Computed values

Formula; Space group; System; Theory; Result
Sr2CaTi2O7; I4mm; +1.5% uniaxial strain along [001], other dimensions held; GGA-PBE; computed energy band gap 1.86 eV
Cs₄I₃Br; Im-3m; at 3 GPa; GGA-PBE; computed lowest direct bandgap 4.042 eV